{"compound": "bare Mo(110) surface", "system": "surface Mo atom (bonded to 10 Mo, and to 2 C and Co of the adsorbate; 0.1 Å below the adsorbate-free surface's top heavy atom; one of 2 alike) beside the adsorbed product of the step CCTBA → CO* + C11H10Co2O5* (CCTBA dissociates at its Co-C bond), 0.89 nm⁻² coverage", "method": "r2SCAN+rVV10", "remark": "the product may have lower forms", "lower end of the Mo–Mo bond-length range [Å]": 2.59, "longest Mo–Mo bond length [Å]": 3.18, "shortest Mo–C_ads bond distance [Å]": 2.11, "maximum Mo–C bond distance to the adsorbate [Å]": 2.32, "d(Mo–Co_ads) [Å]": 2.46}